[PBEsol] Fe2Co3Ni3 in P4mm, [110] axis strained uniaxially by -0.75%: electronic DOS in a window of about ±0.2 eV centered on the Fermi energy = 0.803 states/eV per atom, spin polarization ratio near the Fermi energy = -55.60 %, maximum atom-resolved spin moment = 2.662 Bohr magnetons, elastic strain energy = 0.640 meV per atom, uniaxial tensile stress (negative in compression) = -2.172 GPa
[rigid-ion Morse (force field)] BaSrZrTiO6 in Pmm2, (001)-plane biaxial strain: +3% (remark: doubtful): elastic strain energy = 24.73 meV per atom, average in-plane stress (tensile positive) = 9.075 GPa
[vdW-DF-cx] SnGeSi5C5 in Cm, +2% biaxial strain in the (001) plane: electronic DOS in a window of about ±0.4 eV centered on the Fermi energy = 0.159 states/eV per atom
[SevenNet-0 (machine-learned potential)] BaFe2ZrO6 in R3: mean atomic volume = 12.9 Å^3/atom
[rev-vdW-DF2] TiWO5 in Pmc21: E_form = -2.49 eV per atom
[LDA] TiWCu6 in Pmm2: electronic DOS in a window of about ±0.2 eV centered on the Fermi energy = 0.400 states/eV per atom
[PBEsol] Cs2IBr in Fm-3m, -1.6% biaxial strain in the (001) plane (remark: without LO-TO splitting): ω_max(Γ) = 74 cm⁻¹
[PBEsol] La4Pd3O10 in I4/mmm: computed Eg = 0.00 eV